Computed values

With PBEsol on HSE06 geometries, we obtain for a missing O atom (VO) in monoclinic zirconium dioxide (charge -1, spin 1/2, on the O site with 4 Zr at a mean 2.21 Å, about C1 symmetry, nucleus: Zr with 6 O at 2.11 to 2.22 Å, 3.31 Å from the atom with the most spin) (remark: hardly checked against measurements for such a metal; much of the isotropic part may be the PAW potential's error; the isotropic part is numerically unsure by about 3 MHz; the orbital term is left out, and may be large; the isotropic part lacks core polarization) an isotropic component of the ⁹¹Zr hyperfine tensor of 21.3 MHz. Calculations on Al on Hf's site next to a vacancy of O in HfZrO4 (Pc) (polar orthorhombic phase, Hf and Zr in alternate (001) planes, charge +2, spin 1/2, on the O site with 2 Hf and 2 Zr at a mean 2.19 Å, about C1 symmetry, nucleus: Zr with 6 O at 2.01 to 2.23 Å, 3.22 Å from the atom with the most spin) with r²SCAN on HSE06 geometries (remark: the isotropic part is numerically unsure by about 3 MHz; the isotropic part lacks core polarization; in a test radical the isotropic part was over 25% off the all-electron value) yield an isotropic component of the ⁹¹Zr hyperfine tensor of 2.88 MHz. With PBEsol on HSE06 geometries, we obtain for a missing Zr atom (VZr) in tetragonal zirconium orthosilicate (ZrSiO$_{4}$) (No. 141) (charge -3, spin 1/2, about Cs symmetry, nucleus: Zr with 8 O at 2.13 to 2.28 Å, 4.59 Å from the atom with the most spin) (remark: this charge is never the stable one; the state is in doubt; the isotropic part is numerically unsure by about 3 MHz; the isotropic part lacks core polarization) an isotropic component of the ⁹¹Zr hyperfine tensor of 0.96 MHz.